Calculated properties

Compound, Space group, Theory, Result
RhSbTe, Pca21, r²SCAN, elastic stiffness C44 60.9 GPa; elastic stiffness C55 61.8 GPa; elastic stiffness C66 60.9 GPa
Ba3In2P4, C2/c, HSE06, calculated band gap Eg 1.82 eV